{"formula": "InCu4Ca", "sg": "F-43m", "xc": "PBEsol", "remark": "not checked against measurements", "Fermi surface area summed over both spins [Å⁻²]": 26.4, "mean Fermi velocity [×10⁵ m/s]": 6.03, "density of states at the Fermi level [states/(eV atom)]": 0.479}
{"formula": "In2O3 in the amorphous state", "case": "O atom (bonded to 3 In; 3.21 Å from the defect) at an O vacancy (charge +2; the missing O was bonded to 4 In; nearest metals In at 2.1 Å, In at 2.2 Å, In at 2.9 Å, In at 3.0 Å and In at 3.9 Å)", "xc": "HSE06 on r2SCAN geometries", "remark": "such values missed their lab check; a learned potential made the glass", "quadrupole coupling C_Q of ¹⁷O [MHz]": 5.87}
{"formula": "an isolated pair of neutral He and Nb atoms", "case": "lowest electronic state found, positive if the Nb end is positive", "xc": "scalar-relativistic r2SCAN", "dipole moment (1.3 Å apart) [D]": 0.47, "dipole moment (1.4 Å apart) [D]": 0.25, "dipole moment (1.5 Å apart) [D]": 0.04, "dipole moment (1.6 Å apart) [D]": -0.15, "dipole moment (1.8 Å apart) [D]": -0.45, "dipole moment (2 Å apart) [D]": -0.63}
{"formula": "4H-SiC", "sg": "P63mc", "case": "interstitial Mg, 4H polytype, charge +2", "xc": "r2SCAN", "distance from Mg to C (the 3 nearest C) [Å]": 2.02, "stretching force constant between Mg and C (the 3 nearest C) [eV/Å²]": 8.2, "distance from Mg to Si (the 3 nearest Si) [Å]": 2.24, "stretching force constant between Mg and Si (the 3 nearest Si) [eV/Å²]": 12.4, "distance from Mg to C (the 4th to 6th nearest C) [Å]": 2.38, "stretching force constant between Mg and C (the 4th to 6th nearest C) [eV/Å²]": 0.0}
{"formula": "polar orthorhombic (Pca21) HfO2 with Mn on 6.25% of the cation sites and compensating vacancies on 3.12% of the O sites", "case": "stress-free, one quasi-random Hf30Mn2O62 cell, uniform polarization reversal through the tetragonal structure", "xc": "r2SCAN+rVV10", "volume per cation site (at the transition state) [Å³]": 33.10, "calculated band gap (at the transition state) [eV]": 2.5}
{"formula": "an O vacancy in a stack of amorphous Al2O3 between Pt(111) electrodes", "case": "9.0 Å from the electrode's outer plane at interface 2, in the amorphous Al2O3, at a site bonded to 3 Al, 9.9×10¹³ per cm²", "xc": "r2SCAN", "remark": "one site in one model; the charge is unsure", "charge state at the electrode's Fermi level [e]": 2}
{"formula": "InGaZnO4 (R3m) with Hf on 4% of the Ga sites (4.9×10²⁰ cm⁻³)", "case": "crystal with Ga and Zn in separate layers, periodic array of neutral dopants, at the undoped r2SCAN lattice, no spin-orbit coupling", "xc": "LAK on r2SCAN geometries", "remark": "the same calculation in HSE06 missed its lab check", "rise of the absorption edge (undoped host with as many electrons in rigid bands) [eV]": 0.766, "optical effective mass (undoped host with as many electrons in rigid bands) [m_e]": 0.359, "unscreened plasma energy (undoped host with as many electrons in rigid bands) [eV]": 1.37}
{"formula": "AlMe3 adsorbed on bare cubic TaN(100), distorted", "case": "undissociated, 0.65 molecules/nm²", "xc": "rev-vdW-DF2", "remark": "the thin slab distorts; the surface is metastable, as it has a lower form", "shortest bond from adsorbate Al to surface N [Å]": 1.92}
{"formula": "NP-SnPdLa", "case": "r²SCAN geometry, b < a < c setting", "xc": "PBEsol + Boltzmann transport with a constant relaxation time", "remark": "the same calculation in r2SCAN missed its lab check on Hall coefficients for a constant mean free path", "ordinary weak-field Hall coefficient at 295 K (negative if electron-like) (field along a) [×10⁻¹⁰ m³/C]": 4.24, "ordinary weak-field Hall coefficient at 295 K (negative if electron-like) (field along b) [×10⁻¹⁰ m³/C]": -0.719, "ordinary weak-field Hall coefficient at 295 K (negative if electron-like) (field along c) [×10⁻¹⁰ m³/C]": 5.73, "ordinary weak-field Hall coefficient at 295 K (negative if electron-like) (averaged over directions) [×10⁻¹⁰ m³/C]": 3.08}
{"formula": "gas-phase dissociation SiCpH2 → SiCpH + H", "xc": "PBE0-D3(BJ)//ωB97X-D3(BJ)", "remark": "not checked against measurements", "bond dissociation energy at 0 K [eV]": 2.18}
{"formula": "interstitial Cu in organosilicate glass (SiCOH) where methyl groups number one-third of the Si atoms", "case": "charge state +1, averaged over the lowest-energy site in each cell", "xc": "r2SCAN", "remark": "the glass is a bond-switching model", "Bader charge of Cu [e]": 0.72, "net spin moment [μB]": 0}
{"formula": "amorphous In-Ga-Zn oxide (In:Ga:Zn = 2:1:2)", "case": "H atom (neighbours Zn at 1.59 Å (which has 3 O), Zn at 1.75 Å (4 O); nearest O at 2.41 and 2.54 Å) at interstitial H (charge -1; as H on metal; nearest metals Zn at 1.6 Å, Zn at 1.7 Å, Ga at 2.8 Å, Zn at 3.3 Å and Ga at 3.3 Å)", "xc": "HSE06 on r2SCAN geometries", "remark": "such values missed their lab check, which had only other elements; a learned potential made the glass; usually not the lowest form at this charge", "quadrupole coupling C_Q of ²H [MHz]": 0.079, "field-gradient asymmetry η": 0.27}
{"formula": "m-HfO2", "case": "cobalt substitutional on hafnium (Co_Hf), total magnetic moment 3 μB for q = +2 and 2 μB for q = +1, metastable configuration at q = +1", "xc": "DD-r2SCAN", "remark": "the same atoms are lower as another defect; the spin is unsure; such values missed their lab check", "emission width at 0 K (electron capture at charge +2) [eV]": 0.47}
{"formula": "N on O's site in amorphous In-Zn oxide (In:Zn = 1:3)", "xc": "HSE06", "remark": "a learned potential made the glass; not checked against measurements, and a related check on crystals missed", "standard deviation over sites of the transition level (+1/-1) [eV]": 0.32, "standard deviation over sites of the transition level above valence band (+1/-1) [eV]": 0.34}
{"formula": "polar orthorhombic (Pca21) Hf0.5Zr0.5O2 with Gd on 6.25% of the cation sites, Sc on 6.25% of the cation sites and compensating vacancies on 3.12% of the O sites", "case": "stress-free, one quasi-random Hf14Zr14Gd2Sc2O62 cell, single domain, axis 1 the long one and 3 along the polarization as counted from fluorite", "xc": "r2SCAN", "remark": "not checked against measurements; the polar phase is strongly distorted; functionals disagree widely", "piezoelectric constant d33 [pm/V]": 0.2, "piezoelectric constant d33,f of a clamped film (along c) [pm/V]": 0.11}
{"formula": "PdScSi", "sg": "Pnma", "case": "r²SCAN geometry, b < a < c setting", "xc": "r2SCAN+SOC + Boltzmann transport with a constant relaxation time", "remark": "the same calculation in r2SCAN missed its lab check on Hall coefficients for a constant mean free path; so anisotropic that a polycrystal's value can lie far from the mean", "ordinary weak-field Hall coefficient at 295 K (negative if electron-like) (field along a) [×10⁻¹⁰ m³/C]": 5.28, "ordinary weak-field Hall coefficient at 295 K (negative if electron-like) (field along b) [×10⁻¹⁰ m³/C]": 3.01, "ordinary weak-field Hall coefficient at 295 K (negative if electron-like) (field along c) [×10⁻¹⁰ m³/C]": 4.68, "ordinary weak-field Hall coefficient at 295 K (negative if electron-like) (averaged over directions) [×10⁻¹⁰ m³/C]": 4.32}
{"formula": "hydroxylated monoclinic ZrO2(-111), with 4.5 bridging OH per nm²", "case": "reaction O-H* + SiH(NMe2)3 → O-SiH(NMe2)2* + HNMe2 (first ligand exchange), 1.33 nm² cell", "xc": "r2SCAN+rVV10", "remark": "this method missed its lab check on barriers; a more strongly bound state lies off this path", "activation barrier (from the adsorbed state) [eV]": 0.55}
{"formula": "a-InGaO (In:Ga = 2:1)", "case": "In atom (bonded to 6 O; 2.71 Å from the defect) at interstitial H (charge -1; as a hydroxyl; nearest metals Ga at 2.4 Å, In at 2.7 Å, In at 2.8 Å, In at 2.8 Å and In at 3.2 Å)", "xc": "LAK on r2SCAN geometries", "remark": "such values missed their lab check, which had only other elements; a learned potential made the glass; it may ionize in a larger cell; metals trap two of the electrons, and in HSE06 such forms are almost never as stable as charge +1", "quadrupole coupling C_Q of ¹¹⁵In [MHz]": 197}
{"formula": "gas-phase dissociation Zr(OEt) → Zr + OEt", "xc": "B2GP-PLYP-D3(BJ)//ωB97X-D3(BJ)", "remark": "not checked against measurements; spin-contaminated; an atom's spin-orbit lowering may be too small; a structure keeps a stray imaginary mode", "bond dissociation energy at 0 K [eV]": 4.83}
{"formula": "C on Se's site in free-standing monolayer PdSe2 (pentagonal)", "xc": "HSE06", "remark": "such sites, shapes and spins missed their lab check", "net spin moment (charge 0) [μB]": 0.0, "distance from the C atom to its nearest neighbour, Se (charge 0) [Å]": 1.83, "Bader charge of the C atom (charge 0) [e]": -0.45, "net spin moment (charge -1) [μB]": 1, "distance from the C atom to its nearest neighbour, Se (charge -1) [Å]": 1.90, "Bader charge of the C atom (charge -1) [e]": -0.51}
{"formula": "Nb-substituted CaTiO3 perovskite (2 Nb replacing Ti, 1 Ca vacancy, 8-f.u. cell)", "case": "zero-stress geometry in P1, lowest-energy atomic arrangement found, axes chosen so that a_pc ≤ b_pc ≤ c_pc", "xc": "r2SCAN+rVV10", "remark": "this method missed its lab check; the cell is polar, so this may be a frozen ferroelectric's response", "soft-mode frequency along a [cm-1]": 99, "soft-mode frequency along b [cm-1]": 118, "soft-mode frequency along c [cm-1]": 88, "soft-mode share of the ionic permittivity along a": 0.21, "soft-mode share of the ionic permittivity along b": 0.39, "soft-mode share of the ionic permittivity along c": 0.25}
{"formula": "Ge-doped 180° (010) domain wall (Ge on the Zr site) in the polar orthorhombic Pca2_1 phase of ZrO2", "case": "defect at (0, 0, 0) of the nonpolar prototype cell, charge state 0, one per 54 Å² of a wall that preserves the tetragonal pattern and polar-layer registry and moves with each O staying in its cation tetrahedron", "xc": "r2SCAN on r2SCAN+rVV10 geometries", "remark": "not checked against measurements", "barrier for the same area of wall without the defect [eV]": 0.056}
{"formula": "Pb-doped Σ7 (321)[-111] symmetric tilt grain boundary in fcc Au", "case": "Γ = 1/0.95 atoms/nm²", "xc": "r2SCAN", "remark": "not checked against measurements", "free-surface segregation energy from a substitutional site in bulk Au (negative if bound) (solute left where the cleavage finds it) [eV]": -1.32}
{"formula": "a-InGaO (In:Ga = 1:2)", "case": "Ga atom (bonded to 5 O; 3.64 Å from the defect) at an O vacancy (charge 0; the missing O was bonded to 4 Ga; nearest metals Ga at 1.8 Å, Ga at 2.1 Å, Ga at 2.3 Å, Ga at 2.3 Å and Ga at 3.2 Å)", "xc": "r2SCAN", "remark": "such values missed their lab check; a learned potential made the glass", "quadrupole coupling C_Q of ⁷¹Ga [MHz]": -15.8, "field-gradient asymmetry η": 0.81}
{"formula": "gaseous SiH3(iBu)", "xc": "PBE0-D3(BJ)", "dipole moment [D]": 0.92, "HOMO energy [eV]": -8.42, "calculated HOMO-LUMO gap [eV]": 8.23, "zero-point energy [kJ/mol]": 384.4, "standard entropy at 298 K [J/(mol K)]": 359, "harmonic wavenumber of the strongest infrared band [cm-1]": 2206}
{"formula": "AlCl3 adsorbed on Ge(100)-(2×1), with one H on each dimer atom", "case": "coverage 0.78 per nm², intact", "xc": "RPBE-D3//r2SCAN+rVV10", "remark": "not checked against measurements", "adsorption energy (against half a free Al2Cl6 molecule) [eV]": -0.24}
{"formula": "gas-phase formation of GaClF2 and BCl2F from GaF3 and BCl3 via ligand exchange", "xc": "r2SCAN-D4//ωB97X-D3(BJ)", "remark": "not checked against measurements", "reaction enthalpy at 298 K [kJ/mol]": -94.7}
{"formula": "gaseous Zr(NCO)4", "case": "name: tetrakis(isocyanato)zirconium", "xc": "binary-encounter-Bethe (BEB) theory on Hartree-Fock orbitals with an ωB97M-V threshold", "remark": "not checked against measurements; Hartree-Fock's electronic state may differ from DFT's", "peak total electron-impact ionization cross section [Å²]": 18.9, "electron energy at the peak of the ionization cross section [eV]": 96}
{"formula": "the reaction 1/2 [RhCl(PF3)2]2(g) + 3/2 [Al(CH3)2Cl]2(g) + 2 H2(g) → RhAl(s) + 2 Al(CH3)Cl2(g) + 2 PF3(g) + 4 CH4(g)", "xc": "optB88-vdW//rev-vdW-DF2", "remark": "this method missed its lab check, putting depositions too far uphill", "electronic reaction energy [eV]": -2.37, "reaction free energy with each gas at 1 bar (200 °C) [eV]": -5.03, "reaction free energy with each gas at 1 bar (300 °C) [eV]": -5.60, "reaction free energy with each gas at 1 bar (400 °C) [eV]": -6.14}
{"formula": "Cl substituting for Co at the Σ9 (221)[1-10] symmetric tilt grain boundary in fluorite CoSi2", "case": "Γ = 1/1.27 atoms/nm²", "xc": "PBEsol", "remark": "not checked against measurements", "Rice-Wang change in the work of separation per solute atom (negative if embrittling) (solute at its most stable site on either fracture surface) [eV]": -3.82}
{"formula": "an extra Ti atom in amorphous Ru37Ta37N26", "case": "relaxed from the largest voids, mean over sites", "xc": "r2SCAN", "remark": "a learned potential made the glass", "Bader charge of Ti (at rest) [e]": 1.60, "Bader volume of Ti (at rest) [Å³]": 8.7, "magnetic moment of Ti (at rest) [μB]": 0.0, "distance from Ti to its nearest atom (at rest) [Å]": 1.98}
{"formula": "aluminum (111) surface with a quarter of its top-layer atoms replaced by cobalt", "xc": "r2SCAN+rVV10", "remark": "the slab's magnetism may be an artefact; the clean slab's structure differs between functionals; the added element's arrangement is assumed", "work function [eV]": 4.1}